DFT results

rVV10 predicts that Zr3S2Se4 (P-3m1) (on the lattice of Pt3S2Se4) has a lowest optical phonon at the zone centre (negative if imaginary) of 54.56 cm⁻¹.
QSGW predicts that the zinc hafnium nitride ZnHfN2 (I-42d) (+0.8% (001) biaxial strain) has a computed band gap of 3.86 eV.